Simulation summary

Compound, Space group, Functional, Largest atomic moment [μB], Magnetisation [T], Lead of parallel spins over the best other order [meV per magnetic atom]
rhombohedral MgMnTi2O6, R3, r²SCAN+U, 4.14, 0.00, -2